According to PBE, a neutral cadmium self-interstitial in NaCl-type CdS (supercell of 32 atoms, under sulfur-rich conditions) (remark: doubtful: it includes the strain energy of another functional's geometry) has an E_f of 3.78 eV. According to PET-OMat-S (machine-learned potential), a neutral sulfur monovacancy (site 2 of 3) in Zn4S3Se [P3m1] (supercell size: 32 atoms, reference: pure elements) has an E_f of 3.63 eV. According to PBE, a neutral lithium interstitial defect in Cd6S5Se [P3m1] (supercell size: 36 atoms, reference: pure elements) (remark: doubtful: it includes the strain energy of another functional's geometry) has an E_f of 0.15 eV. According to PBEsol, a neutral selenium monovacancy (site 2 of 3) in Zn2SSe [P3m1] (supercell size: 36 atoms, reference: pure elements) has an E_f of 3.32 eV. According to PBE, a neutral sulfur monovacancy (next to 3 Nb) in MoNbSe2S2 [P3m1] (supercell size: 24 atoms, reference: pure elements) (remark: doubtful: it includes the strain energy of another functional's geometry) has an E_f of 2.50 eV. According to rev-vdW-DF2, a neutral aluminum-on-antimony antisite (site 2 of 3) in AlGa3AsSb3 [R3m] (supercell size: 32 atoms, reference: pure elements) (remark: doubtful: it includes the strain energy of another functional's geometry) has an E_f of 0.80 eV. According to SevenNet-0+D3(BJ) (machine-learned potential), a neutral Cs vacancy (next to 4 Br, 6 Cs and 4 I) in Cs3BrI2 [Cmmm] (24-atom cell, from the pure elements) has an E_f of 2.80 eV. At the LDA level, a neutral Al vacancy (site 2 of 2) in GaAl3N4 [C222] (under -2.4% of biaxial strain in the (110) plane ({100} on the underlying cubic axes), 32-atom cell, from the pure elements) (remark: doubtful: it includes the strain energy of another functional's geometry) shows an E_f of 8.93 eV. At the MACE-MPA-0 (machine-learned potential) level, a neutral boron monovacancy in NiCoB [Fmmm] (biaxial ε∥ = -2.4% on (100) ≡ {001}_tet, 24 atoms/cell, μi from the pure elements) shows an E_f of 1.23 eV. At the PET-OMAD-S (machine-learned potential) level, a neutral carbon monovacancy in InZr2C MAX phase (supercell size: 32 atoms, reference: pure elements) shows an E_f of 3.11 eV. At the PBE level, a neutral tin monovacancy (site 1 of 4) in Sn2PbCa [P2/m] (supercell size: 24 atoms, reference: pure elements) (remark: doubtful) shows an E_f of 0.72 eV. According to r2SCAN, a neutral sulfur self-interstitial in InPS4 [I-4] (supercell size: 30 atoms, reference: pure elements) (remark: doubtful: it includes the strain energy of another functional's geometry) has an E_f of 0.93 eV. According to PBEsol, a neutral Ga vacancy in zinc-blende GaSb [F-43m] (32-atom cell, Ga-rich) (remark: doubtful) has an E_f of 1.40 eV. According to LDA, a neutral scandium monovacancy (site 1 of 2) in AlSc4N5 [C2/m] (supercell size: 30 atoms, reference: pure elements) (remark: doubtful: it includes the strain energy of another functional's geometry) has an E_f of 9.89 eV. According to r2SCAN, a neutral tin monovacancy in Ti2CSn MAX phase [P63/mmc] (biaxial ε∥ = +1.6%, (0001) plane in the ordered lattice's basis, cell size 32 atoms, μi at pure-element values) (remark: doubtful: it includes the strain energy of another functional's geometry) has an E_f of 1.74 eV. According to MACE-MPA-0 (machine-learned potential), a neutral Si vacancy in CoNiSi4 [P4/mmm] (24-atom cell, from the pure elements) has an E_f of 1.56 eV. According to PBE+D3, a neutral indium monovacancy (site 4 of 4) in Ga3In5N8 [P-4] (supercell size: 32 atoms, reference: pure elements) (remark: doubtful: it includes the strain energy of another functional's geometry) has an E_f of 5.53 eV. At the r2SCAN+rVV10 level, a neutral sulfur monovacancy (next to 3 Ta) in TaMoS4 [P-6m2] (supercell size: 24 atoms, reference: pure elements) (remark: doubtful: it includes the strain energy of another functional's geometry) shows an E_f of 2.99 eV. At the MACE-MPA-0 (machine-learned potential) level, a neutral bismuth-on-selenium antisite (site 2 of 4) in a sheet of BiSb3Se4Te2 (supercell size: 20 atoms, reference: pure elements) shows an E_f of 0.68 eV. According to LAK, a neutral Ta vacancy in TaRuN [P4/nmm] (24-atom cell, from the pure elements) (remark: doubtful: it includes the strain energy of another functional's geometry) has an E_f of 0.89 eV. According to PBE, a neutral selenium-on-sulfur antisite in Cd2SSe [R3m] (supercell size: 28 atoms, reference: pure elements) (remark: doubtful: it includes the strain energy of another functional's geometry) has an E_f of 0.25 eV. At the SevenNet-0 (machine-learned potential) level, a neutral sulfur self-interstitial in WNbS2Se2 [P-6m2] (supercell size: 24 atoms, reference: pure elements) (remark: doubtful: it includes the strain energy of another functional's geometry) shows an E_f of 1.67 eV. According to SevenNet-0 (machine-learned potential), a neutral Cd-on-Al antisite in ZnCdGaAl3O8 [R3m] (28-atom cell, from the pure elements) has an E_f of 6.97 eV. At the PBEsol level, a neutral magnesium monovacancy in Ir2MgO4 [Fd-3m] (supercell size: 28 atoms, reference: pure elements) shows an E_f of 3.20 eV.